First-principles data

Q: What does GFN1-xTB (tight binding) give for InGaN₂ (P3m1) ((0001)-plane biaxial strain: +1.2%)?
A: The ΔE vs. the undeformed cell is 2.011 meV per atom and the average in-plane stress (tensile positive) is 1.868 GPa.

Task: estimate the DFT (PBEsol) result for AlBN2 (R3m) (+2% biaxial strain in the (0001) plane).
Answer: ΔE vs. the undeformed cell 11.08 meV per atom and average in-plane stress (tensile positive) 10.64 GPa

Q: What does rigid-ion Morse (force field) give for ZrGeSi2O8 (C2/m) (+0.8% biaxial strain in the (001) plane)?
A: The ΔE vs. the undeformed cell is 1.783 meV per atom and the average in-plane stress (tensile positive) is 3.662 GPa.

Task: estimate the DFT (PBEsol) result for Zn₄GeSiO₈ (I4̄) (under uniaxial strain of +0.75% in the [001] direction).
Answer: ΔE vs. the undeformed cell 0.086 meV per atom and uniaxial stress σ (positive in tension) 0.552 GPa

Q: What does PW91 give for rock-salt ScN (Fm-3m) (+3.6% biaxial strain in the (001) plane, other dimensions held)?
A: The ΔE vs. the undeformed cell is 39.83 meV per atom and the average in-plane stress (tensile positive) is 14.09 GPa.

Q: What does DFT (LDA) give for HfFeSe (F4̄3m) (under uniaxial strain of +2.4% in the [111] direction) (remark: doubtful: it includes the strain energy of another functional's geometry)?
A: The ΔE vs. the undeformed cell is 7.938 meV per atom.

Task: estimate the optB86b-vdW result for hexagonal-diamond Ge (P63/mmc) (+3.6% biaxial strain in the (10-10) plane, other dimensions held) (remark: doubtful: it includes the strain energy of another functional's geometry).
Answer: ΔE vs. the undeformed cell 16.12 meV per atom

Task: estimate the DFT (PBE) result for KSrCO₃F (P6̄m2) ((112̄0)-plane biaxial strain: +1%).
Answer: ΔE vs. the undeformed cell 0.605 meV per atom and average in-plane stress (tensile positive) 0.811 GPa

Q: What does PET-MAD-S 1.6 (machine-learned potential) give for RuGe₂ (Cmce) ((001)-plane biaxial strain: -2%)?
A: The ΔE vs. the undeformed cell is 6.577 meV per atom and the average in-plane stress (tensile positive) is -3.342 GPa.

Task: estimate the PET-OMat-S (machine-learned potential) result for Ru3PtRh2 (P3m1) (-2% biaxial strain in the (0001) plane).
Answer: ΔE vs. the undeformed cell 18.88 meV per atom and average in-plane stress (tensile positive) -11.24 GPa

Q: What does DFT (PBEsol) give for Pt2Ni2GeSi3 (Pm) (-1.6% biaxial strain in the (100) plane) (remark: doubtful)?
A: The ΔE vs. the undeformed cell is 6.168 meV per atom.

Task: estimate the DFT (PBE) result for AlGa3Sb4 (P-43m) (-2.4% biaxial strain in the (110) plane).
Answer: ΔE vs. the undeformed cell 11.37 meV per atom and average in-plane stress (tensile positive) -2.534 GPa

Q: What does optB88-vdW give for Sn2PtS3Se3 (Cm) (+1.6% biaxial strain in the (001) plane)?
A: The ΔE vs. the undeformed cell is 4.689 meV per atom and the average in-plane stress (tensile positive) is 1.944 GPa.

Task: estimate the DFT (PBE) result for BaTiO₃ (Amm2) ((001)-plane biaxial strain: -0.8%).
Answer: ΔE vs. the undeformed cell 1.669 meV per atom and average in-plane stress (tensile positive) -2.519 GPa

Q: What does PET-OMat-S (machine-learned potential) give for T′-Pr₂CuO₄ (I4/mmm) ((001)-plane biaxial strain: +0.8%)?
A: The ΔE vs. the undeformed cell is 1.814 meV per atom and the average in-plane stress (tensile positive) is 2.528 GPa.

Task: estimate the PET-OMAD-S+D3(BJ) (machine-learned potential) result for InBAsP (Pmn21) (-0.8% biaxial strain in the (001) plane).
Answer: ΔE vs. the undeformed cell 1.135 meV per atom and average in-plane stress (tensile positive) -1.257 GPa

Task: estimate the GFN1-xTB (tight binding) result for SnGe (R-3m) (+0.75% uniaxial strain along [11-20]).
Answer: ΔE vs. the undeformed cell 0.279 meV per atom and uniaxial stress σ (positive in tension) 0.437 GPa

Q: What does PET-MAD-S 1.6+D3(BJ) (machine-learned potential) give for rhombohedral MoS₂ ((0001)-plane biaxial strain: +0.5%)?
A: The ΔE vs. the undeformed cell is 0.866 meV per atom and the average in-plane stress (tensile positive) is 1.512 GPa.

Task: estimate the PET-OMat-S (machine-learned potential) result for CoPd (P-6m2) (+2.4% uniaxial strain along [11-20], other dimensions held).
Answer: ΔE vs. the undeformed cell 6.433 meV per atom and uniaxial stress σ (positive in tension) 5.993 GPa

Q: What does PET-OMat-S (machine-learned potential) give for FeB-type TiSi (Pnma) (+3% uniaxial strain along [001], other dimensions held)?
A: The ΔE vs. the undeformed cell is 11.64 meV per atom and the uniaxial stress σ (positive in tension) is 8.012 GPa.

Q: What does DFT (PBE) give for Ta₅N₆ (P6₃/mcm) (under uniaxial strain of +0.5% in the [112̄0] direction)?
A: The ΔE vs. the undeformed cell is 0.351 meV per atom and the uniaxial stress σ (positive in tension) is 2.154 GPa.

Q: What does MACE-MPA-0 (machine-learned potential) give for TiTaSiGe (Pmmm) ((001)-plane biaxial strain: +1%)?
A: The ΔE vs. the undeformed cell is 1.508 meV per atom and the average in-plane stress (tensile positive) is 1.491 GPa.

Q: What does PBE+D3(BJ) give for GaAlSeS (P3m1) ((0001) plane strained biaxially by +2.4%, remaining dimensions unchanged)?
A: The ΔE vs. the undeformed cell is 9.637 meV per atom and the average in-plane stress (tensile positive) is 2.776 GPa.

Task: estimate the SevenNet-0 (machine-learned potential) result for CdMn₃Te₄ (R3m) ((0001)-plane biaxial strain: +1.6%).
Answer: ΔE vs. the undeformed cell 2.608 meV per atom and average in-plane stress (tensile positive) 0.813 GPa